compound	symmetry	system	theory	remark	result
ScLaO2S	P4mm, no. 99	-	r2SCAN meta-GGA	-	orientationally averaged effective hole mass (harmonic average) 0.922 m_0
ordered Sn0.5Si0.5Se2	I-4, no. 82	-	r2SCAN meta-GGA	doubtful	orientationally averaged effective hole mass (harmonic average) 0.711 m_0
AgKCsSb	Ama2, no. 40	-	GAM	-	orientationally averaged effective hole mass (harmonic average) 1.409 m_0; highest phonon frequency at q = 0 for the cell used in the calculation 153.4 cm^-1; mixing energy relative to K2AgSb and Cs2AgSb in the Cmcm structure 20.05 meV/atom
Ca2H2BrI	P4mm, no. 99	-	HSEsol	doubtful	orientationally averaged effective hole mass (harmonic average) 0.763 m_0
AgCa2O6I	R3, no. 146	-	DFT (PBEsol)	doubtful	orientationally averaged effective hole mass (harmonic average) 4.052 m_0
SnAg2SeSTe	Cc, no. 9	-	r2SCAN meta-GGA	-	orientationally averaged effective hole mass (harmonic average) 0.183 m_0; highest phonon frequency at q = 0 for the cell used in the calculation 340.3 cm^-1; mixing energy relative to Ag2SnSe2Te and Ag2SnS2Te in the Cmc21 structure -0.844 meV/atom
TiAg2K2S4	C222, no. 21	-	DFT (PBEsol)	-	orientationally averaged effective hole mass (harmonic average) 0.759 m_0; Voigt–Reuss–Hill shear modulus 8.30 GPa; Young's modulus (Voigt–Reuss–Hill average) 22.69 GPa; ν_H 0.366; v_L (polycrystal) 3.312 km/s
GaCd2AgSe4	I-42m, no. 121	-	DFT (PBEsol)	-	orientationally averaged effective hole mass (harmonic average) 0.121 m_0; Voigt–Reuss–Hill shear modulus 16.86 GPa; Young's modulus (Voigt–Reuss–Hill average) 45.98 GPa; C11 70.70 GPa; C12 49.83 GPa
Al2Ga2B3P7	I-4m2, no. 119	-	r2SCAN meta-GGA	-	orientationally averaged effective hole mass (harmonic average) 0.294 m_0
AlBa2O3Br	P4/nmm, no. 129	-	DFT (PBEsol)	-	orientationally averaged effective hole mass (harmonic average) 1.596 m_0; Voigt–Reuss–Hill shear modulus 27.62 GPa; Young's modulus (Voigt–Reuss–Hill average) 66.29 GPa; C11 112.5 GPa; C12 69.32 GPa
In2SrS2Se2	Cccm, no. 66	-	r2SCAN meta-GGA	-	orientationally averaged effective hole mass (harmonic average) 0.837 m_0
AlK2LiCl6	Fm-3m, no. 225	-	DFT (PBEsol)	doubtful	orientationally averaged effective hole mass (harmonic average) 1.211 m_0
CuSr2LiAs2	P-6m2, no. 187	-	DFT (PBEsol)	-	orientationally averaged effective hole mass (harmonic average) 0.109 m_0; Voigt–Reuss–Hill shear modulus 40.76 GPa; Young's modulus (Voigt–Reuss–Hill average) 97.40 GPa; C11 125.3 GPa; C12 27.22 GPa
Lu2BaO4	Fd-3m, no. 227	-	r2SCAN meta-GGA	-	orientationally averaged effective hole mass (harmonic average) 1.441 m_0
PbRaLi2Se4	I-42m, no. 121	-	r2SCAN+SOC	doubtful	orientationally averaged effective hole mass (harmonic average) 0.847 m_0
CdFrCl3	Pm-3m, no. 221	-	PBEsol+D3(BJ)+SOC	doubtful	orientationally averaged effective hole mass (harmonic average) 0.549 m_0
Cd3ZnSTe3	R3m	-	r2SCAN+D3(BJ)	-	orientationally averaged effective hole mass (harmonic average) 0.234 m_0
Cs2Te5	C2/m, no. 12	-	AM05	-	orientationally averaged effective hole mass (harmonic average) 0.422 m_0
PbBaSO6	P312, no. 149	-	DFT (PBEsol)	doubtful	orientationally averaged effective hole mass (harmonic average) 4.159 m_0
ScTeBr	C2/m, no. 12	-	DFT-LDA	-	orientationally averaged effective hole mass (harmonic average) 0.450 m_0
CoSiO3	Pmma, no. 51	-	TASK	doubtful	orientationally averaged effective hole mass (harmonic average) 3.894 m_0
VCuAg2Te4	P-42m, no. 111	-	DFT (PBEsol)	-	orientationally averaged effective hole mass (harmonic average) 0.492 m_0; Voigt–Reuss–Hill shear modulus 11.69 GPa; Young's modulus (Voigt–Reuss–Hill average) 30.37 GPa; C11 44.26 GPa; C12 14.14 GPa; C13 15.60 GPa
InAl3SbAs3	P3m1	-	DFT (PBEsol)	-	orientationally averaged effective hole mass (harmonic average) 0.179 m_0; Voigt–Reuss–Hill shear modulus 31.48 GPa; Young's modulus (Voigt–Reuss–Hill average) 80.74 GPa; C11 107.1 GPa; C12 42.89 GPa
Li3NaCs4Se4	I-42m, no. 121	-	r2SCAN meta-GGA	-	orientationally averaged effective hole mass (harmonic average) 1.087 m_0; highest phonon frequency at q = 0 for the cell used in the calculation 321.4 cm^-1; mixing energy relative to CsNaSe and CsLiSe in the P4/nmm structure 9.880 meV/atom
InK2Br5	C2, no. 5	-	r2SCAN+D3(BJ)	-	orientationally averaged effective hole mass (harmonic average) 3.150 m_0
NaHSe	I4mm, no. 107	-	vdW-DF2	doubtful	orientationally averaged effective hole mass (harmonic average) 1.173 m_0
Lu3LaS4F4	Imm2, no. 44	-	r2SCAN+D4	-	orientationally averaged effective hole mass (harmonic average) 0.564 m_0
BGe2P	I-42d	-	r2SCAN meta-GGA	-	orientationally averaged effective hole mass (harmonic average) 0.212 m_0; highest phonon frequency at q = 0 for the cell used in the calculation 672.0 cm^-1
Sr2BaO3	P-3m1, no. 164	-	r2SCAN meta-GGA	doubtful	orientationally averaged effective hole mass (harmonic average) 1.168 m_0
Sn2TiHfC4	P3m1, no. 156	-	r2SCAN+D3(BJ)	-	orientationally averaged effective hole mass (harmonic average) 0.495 m_0
BeLiP	P4/nmm, no. 129	+1.5% uniaxial deformation along [001], cell otherwise fixed	PBEsol+D3(BJ)	-	orientationally averaged effective hole mass (harmonic average) 0.346 m_0; E_strained − E_unstrained 0.975 meV/atom; stress along the uniaxial loading direction (positive for tension) 1.903 GPa
Mg5Be3S6Se2	P3m1, no. 156	-	r2SCAN meta-GGA	-	orientationally averaged effective hole mass (harmonic average) 0.634 m_0